DFT results

HfZrO4 (P21/c) was studied in DFT-LDA (remark: doubtful: it includes the strain energy of another functional's geometry), where its energy relative to the Pban structure equals 58.71 meV/atom.